compound	system	functional	remark	result
OH-terminated α-quartz SiO2(0001) (9.7 geminal silanols/nm²)	etch step (*O)2Si(OH)2 + HF(g) + HF(g) → (*O)2SiF(OH) + HF(g) + H2O(g) (HF replacing OH, with a second HF as the proton's relay), surface area of 1.44 nm² per cell	ωB97M-V//r²SCAN+rVV10 with a CCSD(T) cluster correction	not checked against measurements	co-adsorption energy of both molecules before reaction (negative if bound) -0.79 eV; reaction energy (from the separated reactants to the separated products) -0.10 eV; reaction energy (from the separated reactants to the adsorbed products, before desorption) -1.13 eV; desorption energy of both gaseous products 1.03 eV
H-terminated Si(111) with one H per top-layer Si atom	etch step (*Si)GeF3 + HF(g) + H2O(g) → *SiH + GeF4(g) + H2O(g) (HF breaking the last Ge-Si back bond, with H2O as the proton's relay), surface area of 1.15 nm² per cell	ωB97M-V//r²SCAN+rVV10	not checked against measurements	co-adsorption energy of both molecules before reaction (negative if bound) -0.91 eV; reaction energy (from the separated reactants to the separated products) 0.35 eV; reaction energy (from the separated reactants to the adsorbed products, before desorption) -0.34 eV; desorption energy of both gaseous products 0.69 eV
dimerized Ge(100)-(2×1) with one terminal Ge-H bond per dimer atom	etch step (*Ge)2(*GeH)GeF + HF(g) + H2O(g) → (*Ge)2GeF2 + *GeH2 + H2O(g) (HF breaking the Ge-Ge dimer bond, with H2O as the proton's relay), simulation cell of 1.28 nm²	rev-vdW-DF2//r²SCAN+rVV10	not checked against measurements	co-adsorption energy of both molecules before reaction (negative if bound) -0.90 eV; reaction energy (from the separated reactants to the separated products) -0.54 eV; reaction energy (from the separated reactants to the adsorbed products, before desorption) -0.85 eV; desorption energy of the gaseous product 0.31 eV
Si0.5Ge0.5(100)-(2×1), with one H on each dimer atom	etch step (*Ge)GeF3 + HF(g) + H2O(g) → *GeH + GeF4(g) + H2O(g) (HF breaking the last Ge-Ge back bond, with H2O as the proton's relay; once the site has reacted with 2 HF), 1.22 nm² cell	HSE06-D3(BJ)//r²SCAN+rVV10	not checked against measurements; one random arrangement of the alloy	co-adsorption energy of both molecules before reaction (negative if bound) -0.89 eV; reaction energy (from the separated reactants to the separated products) 0.53 eV; reaction energy (from the separated reactants to the adsorbed products, before desorption) 0.46 eV; desorption energy of both gaseous products 0.06 eV
amorphous Si3N4 with 4.3 NH2 and 4.3 NH per nm²	etch step (*N)2SiF2 + HF(g) + H2O(g) → (*N)SiF3 + *NH + H2O(g) (HF breaking the Si-N back bond, with H2O as the proton's relay; once the site has reacted with 1 HF), at the Si that starts bonded to F at 1.59, F at 1.61, N at 1.73 and N at 1.75 Å, whose 1.73 Å bond breaks, 1.16 nm² cell	RPBE//r²SCAN+rVV10	not checked against measurements; one patch of a glass that a learned potential made; one site of one small amorphous model; the surface is metastable, as it has a lower form	co-adsorption energy of both molecules before reaction (negative if bound) -0.53 eV; reaction energy (from the separated reactants to the separated products, at the best site found) -1.15 eV